DFT results

compound & case & functional & remark & ΔE$_{sub}$ of Cu relative to the most stable Cu state there [eV] \\
\hline
Cu diffusion along the coincidence interface of Ir(111) with Ti-terminated TiN(111) & matched at 16:13 surface cells, rotated by 13.9°, TiN strained by 0.8% and 0.8% & RPBE & the same calculation in r2SCAN missed its lab check; an idealized interface & 0.00 \\